Calculated properties

Compound  System  Functional  Remark  Result
bare Si(001)-(2×1) surface, biaxial strain −1.5%  reaction SiH3CH3(g) → SiH2CH3* + H* (dissociative adsorption) at the two atoms of one dimer (bare Si and bare Si), lateral cell area of 2.29 nm²  r²SCAN+rVV10  this method missed its lab check on barriers  activation energy with respect to the adsorbed reactant 0.29 eV; transition-state energy relative to the separated reactants -0.29 eV; reverse barrier 2.03 eV
amorphous SiO2 with a surface OH concentration of 4.1 × 10¹⁴ cm⁻²  etch step (*O)Si(OH)3 + HF(g) → *OH + SiF(OH)3(g) (HF breaking the last Si-O back bond; once the site has reacted with 2 H2O), reacting Si initially has O nearest neighbors at 1.61, 1.61, 1.63 and 1.65 Å and loses its bond to the one at 1.63 Å, 1.45 nm² cell  HSE06-D3(BJ)//r²SCAN+rVV10 with a ωB97M-V cluster correction  r2SCAN+rVV10 missed its lab check on barriers; one patch of a glass that a learned potential made; one site of one small amorphous model; the surface is metastable, as it has a lower form  reaction barrier measured from the adsorbed initial state 1.54 eV; transition-state energy relative to the separated reactants 0.91 eV; reverse activation energy relative to the adsorbed products 1.66 eV